DFT results

* Ba3Ga3NbSi2O14 [No. 150]: r²SCAN theoretical smallest direct band-gap energy E_g,dir 4.18 eV
* Al2S3 [No. 166]: HSE06 theoretical smallest direct band-gap energy E_g,dir 2.72 eV; vs lab value: Al2S3 (α, P61): band gap 4.1 eV (300 K)
* Ca3Zr2O7 [No. 36]: HSE06 theoretical smallest direct band-gap energy E_g,dir 5.77 eV
* Cd3BeTe4 [No. 215]: HSE06+D3 theoretical smallest direct band-gap energy E_g,dir 2.26 eV, theoretical E_g (with SOC) 1.96 eV, density 5.93 g/cc, energy above the convex hull of competing phases 33 meV per atom
* RhSnS [No. 14]: HSE06 theoretical smallest direct band-gap energy E_g,dir 0.91 eV, theoretical E_g (with SOC) 0.56 eV
* Er3CuSiS7 [No. 173]: HSE06 (remark: 4f levels left out) theoretical smallest direct band-gap energy E_g,dir 3.08 eV, theoretical E_g (with SOC) 2.79 eV
* CaZn(CO3)2 [No. 148]: HSE06 theoretical smallest direct band-gap energy E_g,dir 7.14 eV
* Bi2GeO5 [No. 36]: HSE06 theoretical smallest direct band-gap energy E_g,dir 3.87 eV, theoretical E_g (with SOC) 3.59 eV, density 7.96 g/cc, energy above the convex hull of competing phases 20 meV per atom; vs lab value: Bi2GeO5 (orthorhombic, Cmc21): optical gap 3.35 eV (powder, nanostructure, from absorption edge near 370 nm, nanosheet microflowers, UV-vis diffuse reflectance)